N_O defect in amorphous InGaZnO₄ with a low mass density of 4.75 g cm⁻³, at an O site with original In–O bond lengths of 2.11, 2.14 and 2.26 Å; DD-PBE0 (remark: a learned potential made the glass; not checked against measurements, and a related check on crystals missed; one site in one model); (+1/-1) transition level below the conduction band 1.45 eV; (+1/-1) transition level above the valence band 2.87 eV